First-principles data

wurtzite gallium mononitride, Sc-N pair (Sc$_{Ga}$–N$_{i}$), energetically preferred configuration in each charge state
functional: hybrid DFT (HSE06)
remark: not checked against measurements
lowest principal value of the defect elastic dipole, q = -1, Fermi energy at the valence-band maximum (expansion positive): 14.0 eV
middle eigenvalue of the elastic dipole tensor, charge state -1, E$_F$ at the valence band maximum (positive for lattice expansion): 17.5 eV
largest eigenvalue of the defect force-dipole tensor at charge -1, with the Fermi level at the valence band edge (positive when the defect expands the lattice): 29.6 eV

cubic yttrium sesquioxide in No. 206, Ca-vacancy pair (CaY–VO), energetically preferred configuration in each charge state
functional: hybrid DFT (HSE06)
remark: not checked against measurements
lowest principal value of the defect elastic dipole, q = +1, Fermi energy at the valence-band maximum (expansion positive): 1.9 eV
middle eigenvalue of the elastic dipole tensor, charge state +1, E$_F$ at the valence band maximum (positive for lattice expansion): 3.3 eV
largest eigenvalue of the defect force-dipole tensor at charge +1, with the Fermi level at the valence band edge (positive when the defect expands the lattice): 5.2 eV